DFT results

Al3As2Sb (Imm2, orthorhombic), (010) slab, 6.3 Å thick layer
functional: PW91
computed bandgap energy: 0.0 eV